Computed values

Compound; Space group; Case; Theory; Result
Cs₈AuTl₃In₈; R3̄c; -; r²SCAN; K_0 11 GPa
Ta₂MnB₂; P4/mbm; (221) face; r²SCAN; work function φ 4.24 eV
ordered W₀.₂₅Mo₀.₇₅Se₀.₅S₁.₅; P6̄m2; (0001) face; r2SCAN+rVV10; γ_surf 0.19 J m-2
HfSe2S; P21/m; -; vdW-DF-cx; magnetic moment 0.00 Bohr magnetons per atom
Zr₂As₃Se; P4mm; -; r²SCAN; E_f -1.08 eV/atom
In₄Se₃; Pnnm; -; r²SCAN; E_f -0.57 eV/atom
CoSnNb₂O₈; C2/m; -; r2SCAN+U; magnetic moment 0.00 Bohr magnetons per atom
NiPt₃O₄; Fmmm; temperature: 300; Boltzmann equation in PET-OMat, on a structure that the potential relaxed and DFT didn't; "direction-averaged lattice thermal conductivity at 300 K from the phonon BTE with a machine-learning interatomic potential 57.21 W/m-K; maximum directional lattice thermal conductivity κ_lat at T = 300 K (BTE with MLIP force constants) 78.21 W/m-K; LTC in the most thermally resistive direction at 300 K from the phonon Boltzmann equation with MLIP force constants 42.39 W/m-K; max-to-min anisotropy ratio of the phonon thermal conductivity at 300 K from BTE calculations with a machine-learned force field 1.84; average isotopically pure lattice thermal conductivity at 300 K (BTE, machine-learning potential) 59.59 W/m-K; average phonon linewidth as a percentage of frequency at 300 K from a BTE calculation with a machine learning potential (MLP) 0.42 %"